Simulation summary

[r2SCAN+rVV10] Ni3Pt2Co3 (space group #115): electronic DOS in a window of about ±0.4 eV centered on the Fermi energy = 0.799 states/eV per atom, spin polarization around the Fermi energy = -66.51 %, maximum spin magnetic moment on a single atom = 2.143 Bohr magnetons
[r2SCAN+SOC] GdKS2 (space group #166) (remark: doubtful): maximum spin magnetic moment on a single atom = 6.739 Bohr magnetons, largest orbital moment magnitude on any atom = 0.001 Bohr magnetons
[r2SCAN+D3(BJ)] Zr2Se3Te (space group #9), ultrathin sheet, 1 monolayer: electron affinity χ = 5.0 eV
[DFT (PBEsol)] Nb2Ti2CN3 (space group #123), neutral niobium antisite on the titanium site (Nb_Ti) (next to 6 N), supercell size: 32 atoms: electronic DOS in a window of about ±0.4 eV centered on the Fermi energy = 0.427 states/eV per atom
[DFT (PBEsol)] Ga5InP6 (space group #6), neutral lithium at an interstitial site (Li_i), 24-atom supercell, elemental reference states: E_f = 0.5 eV
[DFT-LDA] Ga3AlN4 (space group R3m), (11-20) surface, 7.9 Å film (remark: doubtful: it includes the strain energy of another functional's geometry): γ_surf = 2.2 J/m^2
[SOGGA] AlAg4Mg3 (space group #139), substitutional gold impurity at the magnesium site (Au_Mg) (14-fold site), x_Au = 3.7%: electronic DOS in a window of about ±0.4 eV centered on the Fermi energy = 0.233 states/eV per atom
[DFT-LDA] (1 0 0) Al2AgCo surface (space group #119), 9.1 Å slab (remark: doubtful: it includes the strain energy of another functional's geometry): γ_surf = 1.8 J/m^2
[HISS] Ge3O4, (010) thin film, approximately 12 Å thick, with S on the outermost O sites: calculated energy gap = 2.0 eV
[HSE06 hybrid DFT] vanadium nitride (VN) (space group #109), (1 1 0) slab, 4.7 Å slab: calculated direct gap Eg,dir = 0.811 eV
[DFT (PBEsol)] rhombohedral NdOF (space group R-3m), (0001) surface, 19.5 Å film: average distance from each atom to its closest neighbor = 2.374 angstrom, vertical distance between the film's topmost and bottommost nuclei = 17.68 angstrom, smallest interatomic separation = 2.316 angstrom
[r2SCAN meta-GGA] MnAsS4 (space group #12), ultrathin sheet, 1 monolayer (remark: doubtful: it includes the strain energy of another functional's geometry): E_form = -0.4 eV atom⁻¹
[HSE06 hybrid DFT] RhMoZrHf (space group #99), neutral hafnium vacancy (V_Hf), supercell size: 32 atoms: electronic DOS in a window of about ±0.4 eV centered on the Fermi energy = 0.571 states/eV per atom
[MACE-MPA-0 (machine-learned potential)] Zn3Ni2Nb (space group #123), substitutional aluminum impurity at the nickel site (Al_Ni), 1 out of 8: substitution energy E_sub = 0.2 eV
[rVV10] VTiHfSe6 (space group #8): average volume per atom = 23 Å³ per atom
[PBEsol+D3(BJ)] H2I3 (space group #43) (remark: doubtful): electronic DOS in a window of about ±0.4 eV centered on the Fermi energy = 0.601 states/eV per atom